* In3NAsSb (P3m1): GGA-PBE lattice constant a 4.172 Å, lattice constant c 10.65 Å, density 5.740 g/cm³, mean distance to the nearest neighbour 2.474 Å, shortest distance between two atoms 2.184 Å